Simulation summary

Compound & Symmetry & System & Method & Mean separation of the defect's carbon atom from 3 neighbouring oxygen atoms [Å] \\
\hline
α-Al2O3 & R-3c & C on Al's site next to Zn on Al's site, charge 0, C1 symmetry & RPBE at r2SCAN's lattice & 1.302 \\